Within PBEsol, the (11-20) surface of CsCdTlCl6 [P312] (13.6 Å film) is found to have an E_vac − E_CBM of 5.15 eV.
Within optB88-vdW, AgBaNaSe4Sn(100) surface [I-4] (11.1-Å-thick slab) is found to have an E_vac − E_CBM of 4.46 eV.
Within WC, the (11-20) surface of Ga3BN3P [P3m1] (4.8 Å film) is found to have an E_vac − E_CBM of 4.19 eV.
Within HISS, the (001) surface of SnZnO2 [P-1] (4.4 Å film) is found to have an E_vac − E_CBM of 2.60 eV.
Fr2I6Th(0001) surface [P-3m1] (13.7-Å-thick slab) was studied in GAM, where its E_vac − E_CBM equals 3.29 eV.
The (110) surface of RbAuC2 [P4/mmm] (12.6 Å film) was studied in PBEsol, where its E_vac − E_CBM equals 2.87 eV.
Within HSE06, CdHgSe3Zn(010) surface [Cm] (6.3-Å-thick slab) is found to have an E_vac − E_CBM of 3.95 eV.
Within HISS, the (010) surface of Li3SbNi2O6 [C2/m] (13.4 Å film) is found to have an E_vac − E_CBM of 1.91 eV.
AsLiRb2(010) surface [Cmcm] (16.4-Å-thick slab) was studied in rMS-RPBEl, where its E_vac − E_CBM equals 1.92 eV.
indium niobate(010) surface [P2/c] (5.8-Å-thick slab) was studied in r2SCAN, where its E_vac − E_CBM equals 3.92 eV.
silver zinc phosphate(100) surface [I-4] (10.2-Å-thick slab) was studied in HSEsol, where its E_vac − E_CBM equals 4.30 eV.
Within HSE06, Ag2RaSe4Si(100) surface [I222] (10.3-Å-thick slab) (remark: doubtful: the cells may differ in a second way, such as a distortion that only some of them made, so their differences needn't come from the stated change) is found to have an E_vac − E_CBM of 3.67 eV.
CdMgSeTe(11-20) surface [R3m] (11.0-Å-thick slab) was studied in LDA, where its E_vac − E_CBM equals 4.12 eV.
Within PBEsol, Be2MgS5Zn2(11-20) surface [R3m] (7.3-Å-thick slab) is found to have an E_vac − E_CBM of 3.16 eV.
The (100) surface of orthorhombic LaYO3 [Pnma] (6.0 Å film) was studied in HSE06, where its E_vac − E_CBM equals 1.81 eV.
PSbSnZn(010) surface [Cc] (4.2-Å-thick slab) was studied in HISS, where its E_vac − E_CBM equals 4.17 eV.
Ba2CdP2(100) surface [Cmc21] (8.9-Å-thick slab) was studied in PBEsol, where its E_vac − E_CBM equals 2.69 eV.
CdHg4S2Se3(100) surface [Imm2] (8.5-Å-thick slab) was studied in HSE06, where its E_vac − E_CBM equals 4.50 eV.
A two-dimensional structure of Mo2SSe2Te was studied in mTASK (remark: doubtful), where its E_vac − E_CBM equals 3.24 eV.
K2PtSb2(010) surface [Cmcm] (14.5-Å-thick slab) was studied in SCAN+rVV10, where its E_vac − E_CBM equals 2.00 eV.
MgS4TeZn4(11-20) surface [R3m] (3.9-Å-thick slab) was studied in PBEsol, where its E_vac − E_CBM equals 3.12 eV.
Within r²SCAN+rVV10, an aluminum atom occupying a germanium lattice site (Al_Ge) in a sheet of germanium selenide (with 6.25% aluminum) (remark: doubtful) is found to have an E_vac − E_CBM of 3.51 eV.
BaRb2Se4Sn2(100) surface [C2/m] (8.1-Å-thick slab) was studied in MS2, where its E_vac − E_CBM equals 3.24 eV.
Within rev-vdW-DF2, a two-dimensional structure of HfPtSe6Sn is found to have an E_vac − E_CBM of 5.04 eV.
CoMgO3(0001) surface [R-3] (18.0-Å-thick slab) was studied in HSE06, where its E_vac − E_CBM equals 8.19 eV.
A (001) film of Lu2ZrO5 (about 11 Å thick (on the ordered crystal's own axes), with Y for the outermost Lu) was studied in r2SCAN, where its E_vac − E_CBM equals 0.88 eV.
Within r²SCAN+D4, the (100) surface of CdZn4S4Se [I-4m2] (7.8 Å film) is found to have an E_vac − E_CBM of 3.63 eV.
A sheet of InAlS3 was studied in GAM, where its E_vac − E_CBM equals 4.47 eV.
Within PBEsol, Br5Cs2FRe(100) surface [I4mm] (11.2-Å-thick slab) (remark: not the ground state) is found to have an E_vac − E_CBM of 4.69 eV.
Within r²SCAN+rVV10, a two-dimensional structure of S4Sb6Se2Te3 [Cm] (2 layers thick) (remark: doubtful) is found to have an E_vac − E_CBM of 4.38 eV.
Within HSE06, the (100) surface of CsKS [P4/nmm] (7.6 Å film) is found to have an E_vac − E_CBM of 1.12 eV.
The (101) surface of Cs2TeCl4I2 [I4/mmm] (18.8 Å film) was studied in r²SCAN+D3(BJ)-ATM, where its E_vac − E_CBM equals 3.84 eV.